DFT results

the reaction CH3CH2CH2CH3* → CH3CH2CH2CH2* + H* on Ru(10-11) by optB88-vdW//rev-vdW-DF2 (remark: the same calculation in rev-vdW-DF2 missed its lab check) => activation energy from the adsorbed reactant 0.62 eV, transition-state energy referenced to the vapour-phase reactant -0.04 eV